Calculated properties

At the PET-OMAD-S (machine-learned potential) level, the (100) surface of Zn2CdS2Se (Imm2, No. 44) (5.9 Å thick) shows a specific surface energy of 0.45 J/m².